First-principles data

HSE06 (VASP, unrelaxed) gives the amorphous Ti0.50(Si,Ge)0.50 contact to Si0.5Ge0.5 with Ge replaced by C at film site 3 (neighbouring atoms 5 Ti, 1 Ge and 1 Si, sample 13) a segregation energy E_seg from the bulk of -0.04 eV and an electron Schottky barrier shift Δφ_Bn of -0.036 eV.
HSE06+SOC predicts that Sb for Ge in the film (site 3, with 1 Ti and 3 Ge as neighbours) at a contact of amorphous Ti0.50(Si,Ge)0.50 on Si0.5Ge0.5, sample 11 has a segregation energy E_seg from the bulk of -1.42 eV and an electron Schottky barrier shift Δφ_Bn of -0.101 eV.
r2SCAN (our DFT code, on VASP's structure) gives wide sample 1 of the contact of amorphous Ti0.50Si0.50 on silicon with Si replaced by Se at plane 4, site 1 (4 Si neighbours) a segregation energy E_seg from the bulk of -1.41 eV and an electron Schottky barrier shift Δφ_Bn of -0.240 eV.
r2SCAN (VASP, unrelaxed, spin orbit: False) predicts that In_Ge at film site 15 of the a-Ti0.50(Si,Ge)0.50/Si0.5Ge0.5 contact (wide sample 4, neighbors: 5 Ti, 2 Ge, 2 Si) has a segregation energy E_seg from the bulk of -0.3 eV and an electron Schottky barrier shift Δφ_Bn of 0.004 eV.